Calculated properties

According to HSE06, a Si dangling bond (backed by three Si, a model of the Pb1 centre) near the interface of N-containing SiO$_{2}$ on Si(001) (0.6 Å on the silicon side of interface no. 2) (remark: one site in one model; one charge is only metastable; this method failed its lab check) has a (+1/0) charge transition level above the Si VBM of -0.12 eV. According to HSE06, interstitial H near the interfaces of HfO$_{2}$ on an interfacial SiO$_{2}$ layer on Si(110) (2.7 Å into the amorphous SiO2 from interface 3, the second interface of SiO2 with HfO2, bonded to 1 O at charge +1, bonded to 1 Hf at charge -1) (remark: one site in one model; its depth differs with its charge; this method missed its lab check) has a (+1/-1) charge transition level above the Si VBM of 1.07 eV, a trap level depth E$_{c}$ − E$_{t}$ for the +1/-1 transition, relative to E$_{c}$ of silicon of 0.06 eV, an E$_{t}$ − E$_{v}$ (+1/-1), a-HfO$_{2}$ of 3.65 eV, a (+1/-1) charge transition level below the CBM of amorphous HfO$_{2}$ of 1.90 eV, an E$_{t}$ − E$_{v}$ (+1/-1), a-SiO$_{2}$ of 4.48 eV and a (+1/-1) charge transition level below the CBM of amorphous SiO$_{2}$ of 2.99 eV. At the TASK level, N-vacancy defect near the interface between Si$_{3}$N$_{4}$ and Si(111) (3-coordinated site (all Si) in amorphous Si$_{3}$N$_{4}$, 2.2 Å away from interface 2) (remark: one site in one model; the same calculation in HSE06 missed its lab check) shows a (+1/-1) charge transition level above the Si VBM of 0.05 eV. According to HISS, a Si dangling bond (backed by three Si, a model of the Pb1 centre) near the interface of Si$_{4}$O$_{5}$N$_{2}$ on (001)-oriented Si (1.1 Å on the silicon side of interface no. 2) (remark: one site in one model; one charge is only metastable; the same calculation in HSE06 failed its lab check) has a (0/-1) charge transition level above the Si VBM of 1.47 eV. According to r²SCAN, a silicon vacancy close to the Si(001)/HfO$_{2}$ interface (interface 1: upper (001) face of Si next to HfO$_{2}$, distance into Si: 1.7 Å, site coordination: 4 Si) (remark: one site in one model; one charge is only metastable; the carrier is trapped on other atoms nearby; not converged with the cell's size; the same calculation in HSE06 missed its lab check) has a (-1/-2) charge transition level above the Si VBM of 0.85 eV.